DFT results

At the DFT (r2SCAN) level, O at the fcc Cu Σ17(410)[001] symmetric tilt grain boundary (one impurity atom per 0.79 nm²) (remark: not checked against measurements) shows a free-surface segregation energy from an interstitial site in bulk Cu (negative if bound) (solute at its most stable site on either fracture surface) of -2.22 eV.